Simulation summary

CuGaTeS (#24) by the study of doping limits (r2SCAN, against HSE06's band edges) → p-type doping limit above the valence-band top -0.28 eV, n-type doping limit below the conduction-band bottom 0.58 eV, lower doping limit -0.28 eV
sodium bismuth oxide (Na3BiO4) (#13), (1 0 -1) face, atoms: as cut, against: water by band alignment in G0W0 (on r2SCAN's bands) → ionisation energy by G0W0 6.89 eV, electron affinity by G0W0 3.58 eV, margin for making hydrogen at pH 7 by G0W0 0.44 eV, margin for making oxygen at pH 7 by G0W0 1.63 eV, limiting margin for splitting neutral water by G0W0 0.44 eV
Ag24MnSb7O32 (#5) by DFT-r2SCAN (remark: the magnetic order is undecided) → largest atomic moment 2.54 μB, magnetisation 0.05 T, lead of parallel spins over the best other order -1 meV per magnetic atom
intermetallic La9Co2In3 (#164) by DFT-r2SCAN → shear modulus 21 GPa, Young's modulus 54 GPa